DFT results

With ensemble Monte Carlo (on r2SCAN's valleys corrected by HSE06), we obtain for AlHg2CuS4 in I-4, tetragonal a fall of the electrons' velocity between the field of its maximum and twice that field of 27 %, a maximum drift velocity of electrons of 1.692 10⁷ cm/s, a field at which electrons reach 90% of their maximum velocity of 31 kV/cm, an electron mobility along the field by Monte Carlo of 570 cm²/(V s), a field at the electrons' peak velocity of 42 kV/cm and a mean energy of electrons at 100 kV/cm of 0.829 eV.
Calculations on Cu3Ge in Pm-3m with G0W0 from r2SCAN yield a lifetime of electrons at 2 eV by G0W0 of 12.7 fs, an inelastic mean free path of electrons at 2 eV by G0W0 of 15.3 nm, an inelastic mean free path of electrons at 5 eV by G0W0 of 4.3 nm, a lifetime of holes at 2 eV by G0W0 of 19.2 fs and an inelastic mean free path of holes at 2 eV by G0W0 of 3.09 nm.
With Boltzmann equation in r2SCAN+U, we obtain for Fe7O4(PO4)4 in P-1 (remark: without scattering by spins) a ratio of the best direction's lattice thermal conductivity to the worst's at 300 K by the Boltzmann equation in r2SCAN+U of 1.78, a lattice thermal conductivity in its worst direction at 300 K by the Boltzmann equation in r2SCAN+U of 2.12 W/(m K) and a mean lattice thermal conductivity in r2SCAN+U at 300 K of 2.97 W/(m K).
Calculations on CaSr2Si2N2 in P2_1/m, monoclinic with linear response in r2SCAN yield an electron-phonon coupling λ of 0.18.